Calculated properties

compound & symmetry & functional & result \\
\hline
Na3Li(NO3)4 & R32 & r2SCAN shifted to the HSE06 gap & n(0) 1.56; high-frequency dielectric constant ε$_∞$ 2.45; index of refraction at 589 nm 1.59; long-wavelength refractive-index anisotropy 0.309; birefringence at 589 nm 0.331; V$_d$ 38 \\
C10H10AgN3O5 & P-1 & r2SCAN+rVV10 & DOS effective mass m$_d$* of the conduction band 2.3 m0; 300 K effective density of conduction-band states N$_C$ 8.5e+19 cm^-3; energy separation between the two lowest conduction bands 0.21 eV; hole eff. mass 7.9 m0; effective hole mass for density of states calculations 8.3 m0; valence band effective density of states N$_v$ at 300 K 6.1e+20 cm^-3 \\
CuPt$_{12}$Co$_6$ & R-3 & r2SCAN & abs(m$_{spin}$) on Co (SOC) 2.20 Bohr magnetons; abs(m$_{spin}$) on Pt (SOC) 0.32 Bohr magnetons; net spin magnetic moment including spin–orbit interaction 16.21 μB per formula unit \\
GaCuPd$_2$ & P4/mmm & r2SCAN & ω$_p$ 4.51 eV; rms band velocity at the Fermi level 7.33 ×10⁵ m/s; ρ$_{0λ}$ product 19.4 ×10⁻¹⁶ Ω m²; smallest principal plasma frequency 3.88 eV; maximum Drude plasma frequency 5.56 eV; figure of merit ρλ along the optimal transport axis 13.6 ×10⁻¹⁶ Ω m² \\